{"compound": "CuIn2LiTe4", "space_group": "#82", "method": "LAK", "remark": "doubtful: it includes the strain energy of another functional's geometry", "CuInTe2–LiInTe2 mixing energy (I-42d endmembers as reference) [meV per atom]": 4.161}